Simulation summary

- clean Mo(110) compared with amorphous SiO2 with an OH density of 4.1 nm⁻², initial uptake of bis(cyclopentadienyl)dihydridomolybdenum after the inhibitor acetylacetone (enol) (100 Pa; a full layer wherever it stays), precursor supplied at 10 Pa: transition-state theory on optB88-vdW//r2SCAN+rVV10 (no better than guessing on published processes) (remark: r2SCAN+rVV10 missed its lab check on sticking probabilities; first steps on ideal surfaces, not a film's selectivity; one patch of a glass that a learned potential made; the slab has a lower form; this approach missed its lab check on selectivity; uptake on Mo(110) may be too high; uptake on SiO2 may be too high) log10 of the ratio of the uptake rate on Mo(110) to that on SiO2 at 350 °C -25.7
- Cu(111) surface with an adatom, reaction CuCl* + PF3(g) → CuCl(PF3)* at the added Cu atom (originally bonded to 3 Cu), 1.37 nm² slab cell: r2SCAN+rVV10 (remark: not checked against measurements) ligand uptake energy (negative = exothermic) -1.16 eV
- antimony adatom on free-standing monolayer hexagonal BN: r2SCAN+rVV10 (remark: not checked against measurements) neutral defect formation energy relative to bulk Sb 2.62 eV
- wurtzite AlN with Gd on 8.33% of the cation sites, (0001) film at +2% biaxial strain, one quasi-random Al44Gd4N48 cell, single domain: r2SCAN+rVV10 (remark: not checked against measurements) piezoelectric coefficient e33 2.02 C/m², piezoelectric coefficient e31 -0.53 C/m², piezoelectric coefficient e15 -0.20 C/m², effective piezoelectric stress coefficient e31,f of a clamped film -1.30 C/m²
- amorphous Al2O3 with 7.2 OH per nm², reaction [C5H7O2]* + Mo(cht)(CO)3 → [C5H7O2]Mo(cht)(CO)2* + CO (Mo(cht)(CO)3 = tricarbonyl(cycloheptatriene)molybdenum) at a full inhibitor layer of acetylacetone (enol) (bound by Hacac + OH* → C5H7O2* + H2O; 3.6 per nm²), 1.11 nm² cell, gas at 10 Pa: transition-state theory on rev-vdW-DF2//r2SCAN+rVV10 (remark: not checked against measurements; an unconfirmed saddle; one patch of a glass that a learned potential made; the separated products may be too high; the slab has a lower form; with estimated vibrations) log10 of the site-normalised net rate (s⁻¹) at 150 °C, parallel reactions not considered -17.0, log10 of the site-normalised net rate (s⁻¹) at 250 °C, parallel reactions not considered -13.8, log10 of the site-normalised net rate (s⁻¹) at 350 °C, parallel reactions not considered -11.8
- substitutional Ru–Se vacancy complex, with Ru at the W site, in freestanding monolayer 2H-WSe2: HSE (remark: a hybrid suits the metal reservoir poorly; not checked against measurements) formation energy when neutral (from hcp Ru, bcc W and solid Se) 3.47 eV
- gaseous Ir(OMe)2, name: dimethoxoiridium: ωB97M-V//ωB97X-D3(BJ) (remark: a ground state's spin is unsure) Ir 6s character of the orbital vacated on vertical ionization 49 %, Ir 5d character of the orbital vacated on vertical ionization 43 %, O 2p character of the orbital vacated on vertical ionization 6 %, r_rms of the orbital vacated on vertical ionisation 1.5 Å
- the gas-phase dissociative electron attachment e⁻ + MoO2HCl → MoO2H + Cl⁻: r2SCAN-D4//ωB97X-D3(BJ) (remark: not checked against measurements) 0 K thermochemical limit for the reaction 1.02 eV
- the gas-phase reaction SnMe3(OAc) → SnMe3 + OAc: ωB97M-V//PBE0-D3(BJ) (remark: not checked against measurements) bond-breaking enthalpy at 298 K 410.8 kJ mol⁻¹, reaction free energy at 298 K and 1 bar 357 kJ mol⁻¹, reaction free energy at 500 K and 1 bar 318 kJ mol⁻¹, reaction free energy at 700 K and 1 bar 280 kJ mol⁻¹
- polar orthorhombic (Pca21) HfO2 with Sc on 12.5% of the cation sites and Ta on 12.5% of the cation sites, stress-free, one quasi-random Hf24Sc4Ta4O64 cell, uniform polarization reversal through the tetragonal structure: GGA-PBEsol (remark: not checked against measurements; the tetragonal structure is distorted) switching barrier Eb 78.3 meV per formula unit, ΔE between final and initial polarization states, E_final − E_initial, with dopants kept on their original sites -0.4 meV per formula unit, Ps = ΔP/2 along the c axis 55.1 μC/cm²
- amorphous Ga-Zn oxide (Ga:Zn = 1:1), O vacancy holding one H (charge 0; as H on metal; the missing O was bonded to 2 Ga and 2 Zn; nearest metals Ga at 1.8 Å, Ga at 1.8 Å, Zn at 2.3 Å, Zn at 2.3 Å and Zn at 3.5 Å): r²SCAN (remark: not checked against measurements; a learned potential made the glass; this form is never the stable one in HSE06) RMS field spread σB of the whole In, Ga and H EPR hyperfine pattern about its center of gravity 118.2 mT, overall ESR hyperfine broadening from In, Ga and H nuclei (standard deviation σ, single dominant nucleus excluded) 2.7 mT, spin PR (fraction of the ~160-atom supercell) 0.029
- clean tungsten (110) surface, reaction Hf(OtBu)4 → Hf(OtBu)3* + OtBu* (Hf(OtBu)4 = tetrakis(tert-butoxo)hafnium) at a full inhibitor layer of ethanol (bound by EtOH → C2H5O* + ½ H2; 6.7 per nm²), less one molecule per cell,, in-plane cell area 1.48 nm²: rev-vdW-DF2//r2SCAN+rVV10 (remark: not checked against measurements; a product has no bond to the surface, and might desorb; includes a rearrangement of the surface; the inhibitors move aside, over an unknown barrier; the reference layer relaxed to a lower form) reaction energy from the separated reactants to the adsorbed products 0.99 eV
- the reaction Mo(C2H5)I3* → MoI3* + C2H5* on Mo(110): harmonic transition-state theory on rev-vdW-DF2 (remark: this method missed its lab check on barriers; a bond is so stretched that an adsorbate may be little more than its pieces; the barrier may be too low, as DFT didn't follow the whole path) log10 of the reverse rate coefficient in s⁻¹ per surface site at 300 °C, for unit coverages of the reacting species 5.9
- Mo/N-terminated β-Mo2N(001) with adsorbed CH3Br: rev-vdW-DF2 change in zero-point vibrational energy (ZPVE) upon adsorption 0.01 eV, net QTAIM charge on the adsorbate -0.07 e, change in work function due to adsorption of one adsorbate per 1.08 nm² -0.51 eV, highest harmonic vibrational frequency of the adsorbate 3099 cm-1
- the aqueous cleavage of the Si-O bond of Si(NH2)(OH)2-OSiH3 (a cluster model of silicon oxynitride) by HF2⁻, 3 further explicit waters, etchant at 1 mol/L, associative path: ωB97M-V/SMD//B3LYP-D4 (remark: this method missed its lab check) electronic energy ΔE of the prereaction complex referenced to the free reactants -61.6 kJ mol⁻¹, TS1 electronic energy relative to the free reactants (Si-F bond forms) -43.8 kJ mol⁻¹, Eel(INT1, adduct) − Eel(separated reactants) -111.2 kJ mol⁻¹, electronic energy of the second transition state (formation of the Si–F bond) with respect to the isolated reactants -61.0 kJ mol⁻¹, INT2 (adduct) electronic energy relative to infinitely separated reactants -108.0 kJ mol⁻¹, electronic energy of TS3 (Si-O bond cleavage) relative to the separated reactants -51.3 kJ mol⁻¹
- amorphous indium gallium zinc oxide with an atomic ratio of In:Ga:Zn = 4:1:1, In atom (bonded to 5 O and 1 H; to 6 O without the defect; 2.00 Å from the defect) at an O vacancy holding two H (charge 0; as two H on metals; the missing O was bonded to 3 In and 1 Zn; nearest metals In at 2.1 Å, In at 2.1 Å, In at 2.1 Å, In at 3.3 Å and In at 3.8 Å): HSE06 on r2SCAN geometries (remark: such values missed their lab check, which had only other elements; a learned potential made the glass; includes a lasting rearrangement of the glass) ¹¹⁵In nuclear quadrupole coupling constant (C_Q) -124 MHz
- amorphous InGaZnO4 (cooled at 270 K/ps), Zn atom (bonded to 5 O; 2.89 Å from the defect) at interstitial H (charge -1; as H on metal; nearest metals Zn at 1.6 Å, In at 1.9 Å, Zn at 2.9 Å, In at 3.1 Å and Ga at 3.2 Å): r²SCAN (remark: not checked against measurements; a learned potential made the glass; usually not the lowest form at this charge; without the cell's charged background, about 0.2 eV higher per unit of positive charge; with the core hole its sign may differ) ΔEB(Zn 1s, initial state) with respect to the pristine-film Zn average -0.11 eV, initial-state Zn 1s core-level binding energy shift relative to the same atom in the defect-free structure -0.05 eV
- Al/Al(111), single adatom at a B-type step with alternating Al and Sb edge atoms: transition-state theory on r2SCAN+rVV10 (remark: this method missed its lab check on barriers; the added element's arrangement is assumed; only a scale, as the barrier is under 3 kT) Γ_hop per path on the terrace at 100 °C 3.1e+11 s⁻¹, Γ_hop per path on the terrace at 250 °C 6.2e+11 s⁻¹, Γ_hop per path on the terrace at 400 °C 9.2e+11 s⁻¹
- clean (110) surface of RuAl, N atom (bonded to 2 C and Si, and to Ru of the surface) of intact adsorbed SiH3(NMe2), surface coverage 1.00 nm⁻²: r2SCAN+rVV10 (remark: at best metastable, as a reacted form is lower) r(N-C) 1.49 Å, r(N-Si) 1.79 Å, d(N–Ru_surf) 2.31 Å, vertical position with respect to the top non-H surface atom prior to adsorption 2.5 Å
- a free-standing (210) film of 4 cation layers cut from brookite (Pbca) TiO2, indexed on a 9.2 × 5.4 × 5.1 Å cell, bare: PBEsol on r2SCAN+rVV10 geometries (remark: not checked against measurements) surface formation energy (mean of both faces) 0.79 J/m2, abs. face-to-face vacuum-level offset 0.00 eV
- monoclinic zirconium oxide [P2_1/c], (C_O + H_i) complex, charge +1, at a 3-fold site of O, C1 symmetry, local vibrational mode: the highest of 3, mainly a stretch of C-H: r²SCAN anharmonic fundamental wavenumber without mode coupling 2986 cm-1, anharmonic v = 0 → 2 transition wavenumber 5857 cm-1, anharmonic fundamental ν01 after H → D isotopic substitution 2209 cm-1, hydrogen-to-deuterium ratio of anharmonic vibrational wavenumbers 1.352, relative anharmonic correction to the harmonic frequency -3.7 %
- solid Ti(C8H13O3)2(OiPr)2 (C8H13O3 has SMILES CC([O-])=CC(=O)OC(C)(C)C), ordered C2/c representation of a disordered molecular crystal, 2-formula-unit primitive cell, hypothetically packed as in the analogous Zr compound: rev-vdW-DF2 density 1.224 g cm⁻³, unique-axis lattice constant 14.822 Å
- amorphous indium gallium zinc oxide with an atomic ratio of In:Ga:Zn = 1:1:2, Zn atom (neighbours O at 1.92, 1.99, 2.06 and 2.11 Å; H at 1.67 Å; nearest metal Zn at 2.82 Å; 1.67 Å from the defect) at interstitial H (charge 0; as H on metal; nearest metals Zn at 1.7 Å, Zn at 1.7 Å, Ga at 2.7 Å, Zn at 3.1 Å and In at 3.2 Å): LAK on r2SCAN geometries (remark: a learned potential made the glass; the structure isn't a minimum in HSE06; this form is never the stable one in HSE06) atomic s spin population ρs in the PAW sphere -0.011 electrons, α minus β p-electron population in the atom's PAW sphere 0.002 electrons, d-orbital spin population in the atom's PAW sphere 0.091 electrons
- polar orthorhombic HfO2 (space group Pca2_1) with 3.12% of the cations replaced by Lu and 3.12% by Ta, no applied stress, one SQS realization with cell contents Hf30LuTaO64: LDA (remark: not checked against measurements) lattice parameter a 5.184 Å, lattice parameter b 4.979 Å, lattice constant c 5.000 Å